Calculated properties

With PET-OMat-S (machine-learned potential), we obtain for chalcopyrite AgAlS2 in I-42d a bulk modulus B of 64 GPa.